Simulation summary

Calculations on TlInCl₃ (R3) (-0.75% (0001) biaxial strain) with PBEsol yield a computed smallest direct gap of 2.145 eV. With LDA, we obtain for In₂BAlSb₄ (Pm) a density of states within about 0.2 eV of the Fermi level of 0.084 states/eV per atom. With PBEsol, we obtain for VPd₂Pt (P4/mmm) (-2.4% (100) biaxial strain) a volume of 13.9 Å³ per atom. Calculations on Fr₂Ag₃Cl₅ (C2/m) (constrained to the Fr₂Na₃Cl₅ lattice) with DD-r²SCANH yield a computed band gap of 5.12 eV. With PBEsol, we obtain for PtCuS₂ (Pmna) an elastic Debye temperature of 217.6 K. With r2SCAN, we obtain for NbSi₃C₄ (Cm) a volume of 11.3 Å³ per atom. With r²SCAN+D3(BJ), we obtain for Te₄O₄SeS₃ (Cm) an energy of formation of -0.51 eV per atom. With PBEsol, we obtain for SrPtWO₆ (P312) a bulk modulus of 101 GPa. With vdW-DF2, we obtain for ordered Mg₀.₄Cd₀.₆S₀.₂Se₀.₈ (R3m) (+1.5% (0001) biaxial strain) a volume of 30.1 Å³ per atom. Calculations on K₂HfI₆ (R-3) with LDA yield a computed band gap of 2.08 eV. With PBEsol, we obtain for ordered Cd₀.₂₅Hg₀.₂₅Zn₀.₅Se (P3m1) (remark: doubtful) a lattice thermal conductivity along the c axis at 300 K of 0.976 W/(m K). With r2SCAN, we obtain for Ta2TiSi2C5 (P3m1) (-4.5% biaxial strain in the (11-20) plane, other dimensions held) a mean distance to the nearest neighbour of 1.911 Å, a shortest distance from Ti to its first shell of neighbours of 1.924 Å and a longest distance from Ti to its first shell of neighbours of 2.014 Å. Calculations on ordered BaI₁.₅Br₀.₅ (P-4m2) with PET-OMat-S+D3(BJ) (machine-learned potential) yield a shear modulus (Hill average) of 6.82 GPa, a Young's modulus (Hill average) of 18.56 GPa, a highest zone-centre vibration of the computed cell of 100.3 cm⁻¹, an energy of mixing from BaI2 and BaBr2 in the Fm-3m structure of 16.46 meV/atom, a Poisson's ratio (Hill average) of 0.361 and a longitudinal speed of sound in a polycrystal of 2.625 km/s. Calculations on RbNaO (F-43m) with HSE06 yield a volume of 20.7 Å³ per atom. Calculations on ZrV₂N₃ (P4/mmm) with PBEsol yield an elastic constant C13 of 124.5 GPa, an elastic constant C33 of 553.0 GPa, an elastic constant C44 of 116.3 GPa, a largest spin moment on one atom of 0.442 μB, a Poisson's ratio (Hill average) of 0.266 and a longitudinal speed of sound in a polycrystal of 8.427 km/s. Calculations on Ba₂CN₂Br₂ (C2/m) (-1.5% (001) biaxial strain) with PBEsol (remark: without LO-TO splitting) yield a top optical phonon of 1990 cm⁻¹.